First-principles data

scandium gallium aluminum nitride (ScGaAlN₃) in I4mm, #107, at p = 7.5 GPa by r²SCAN -> relative volume change -3.035 %
tin zirconium selenide (Sn₂ZrSe₆) in R3̄, #148 by rVV10 -> near-Fermi-level density of states (DOS, window half-width ≈ 0.2 eV) 0.344 states/eV per atom
lithium magnesium bromide (Li₂MgBr₄) in Cmmm, #65, +0.75% shear deformation between [100] and [001] by HSE (remark: without LO-TO splitting) -> highest optical phonon frequency at Γ 334 cm⁻¹
Ti2CuPb in P4/mmm by GGA-PBEsol -> near-Fermi-level density of states (DOS, window half-width ≈ 0.2 eV) 1.042 states/eV per atom, avg. Fermi velocity vF 2.963 10⁵ m/s, arithmetic mean of the Voigt and Reuss shear moduli 51.73 GPa, VRH Young's modulus 135.9 GPa, elastic modulus C11 158.6 GPa, elastic modulus C12 95.26 GPa
MoPt2-type WPt₂, +2% biaxial strain parallel to (001) by HSE12 -> near-Fermi-level density of states (DOS, window half-width ≈ 0.2 eV) 0.385 states/eV per atom, avg. Fermi velocity vF 7.559 10⁵ m/s, ΔE vs. the undeformed cell 23.60 meV per atom, half-trace of the in-plane stress tensor (compression negative) 12.19 GPa
tantalum tungsten molybdenum carbide (TaW₂Mo₂C₅) in P3m1, #156 by OFR2 -> heat of formation -0.3 eV/atom
gallium aluminum phosphide (GaAl₂P₃) in P3m1, #156, at p = 8 GPa by WC -> V/N 19 Å³ per atom
Hg4 Mg1 S1 Te4 in I4̄m2, #119 by LDA -> lowest optical-branch frequency at the BZ center (negative for an imaginary mode) 10.75 cm⁻¹